First-principles data

According to PBEsol, CrFe2AuN in No. 123 has an incompressibility of 222 GPa. At the r2SCAN level, PtZn$_7$Ni in Fmm2, No. 42 shows an average DOS within approximately ±0.2 eV of the Fermi level of 0.302 states/eV per atom, a Hill shear modulus of 38.61 GPa, a Young's modulus (Voigt–Reuss–Hill average) of 105.0 GPa, a Poisson's ratio ν$_H$ in the Hill approximation of 0.359, an isotropic aggregate V$_P$ of 4.255 km s⁻¹ and a polycrystalline shear wave velocity of 1.994 km s⁻¹. According to PBEsol, tetrataenite (FeNi) has a net magnetic moment μ of 1.60 μB per atom. Experimentally, Fe0.5Ni0.5 (alloy, Fm-3m) has a saturation moment per atom of 1.56 μB (single crystal, 300 K, disordered, volume magnetization). At the r2SCAN level, MgZn$_5$Se$_6$ in R32, No. 155 shows a computed energy band gap of 1.10 eV. According to PET-OMat-S (machine-learned potential), Y2GaAl in P4/mmm has a frequency of the lowest Γ-point optical mode (negative values denote imaginary frequencies) of 109.1 cm⁻¹. At the evGW@r²SCAN level, ordered Mg$_{0.5}$Zn$_{0.5}$S in R3m, No. 160 shows a computed energy band gap of 4.53 eV. At the HSE06+D3 level, rhombohedral Bi$_2$Se$_3$ (+3% uniaxial strain along [1-100]) shows a computed lowest direct bandgap of 0.820 eV, an elastic strain energy of 5.647 meV/atom and a σ$_{uniaxial}$ (tensile > 0) of 2.019 GPa. Experimentally, unstrained Bi2Se3 (tetradymite, R-3m) has a band gap of 0.27 eV (298 K). According to r2SCAN, SrFeRuO$_6$ in P$\bar{3}$1m, No. 162 (remark: doubtful: the run may have ended in a false, metastable or unconverged electronic or spin state) has a net magnetic moment μ of 0.38 μB per atom. At the HSE06 level, Fe$_6$PtPd in C2/m, No. 12 (P4/mmm order) shows a net magnetic moment μ of 2.39 μB per atom. At the EAM (force field) level, Pt7Al in Fm-3m (remark: without LO-TO splitting) shows a highest-frequency Γ mode without LO–TO splitting of 282 cm⁻¹. At the EAM (force field) level, Ti$_2$Pt$_3$Ni$_3$ in Pmmm, No. 47 (-0.5% uniaxial strain along [010]) shows a volume per atom of 13.7 Å³ per atom. According to MACE-MPA-0 (machine-learned potential), ScCu$_3$AlO$_6$ in R3m, No. 160 has a formation energy of -1.81 eV atom⁻¹. According to LDA, Sn2GePb in I-42d (+1.5% uniaxial strain along [001]) has an average DOS within approximately ±0.2 eV of the Fermi level of 0.135 states/eV per atom. According to HSE06, scheelite LuNbO$_4$ in I4$_1$/a, No. 88 (+0.8% biaxial strain in the (001) plane) has a volume per atom of 12.1 Å³ per atom. According to AM05, Co$_4$Al$_3$Ge in P4/mmm, No. 123 (at 10 GPa) has a net magnetic moment μ of 0.12 μB per atom. At the GLLB-SC level, Ga2TeSe2 in P1 shows an electron effective mass of 0.18 m₀.